First-principles data

Within r²SCAN, a triclinic AlCu₃GeS₅(011) slab in P1, #1 (remark: may be polar) is found to have a surface energy of 0.5 J/m².

cubic Ga₁₀Sn₁₃Sr₄ in I-43m, #217 was studied in r²SCAN, where its density equals 5.68 g/cm³, its energy above competing phases equals 65 meV/atom, its cohesive energy equals 3.12 eV/atom and its states at Fermi level equals 0.46 per eV per atom.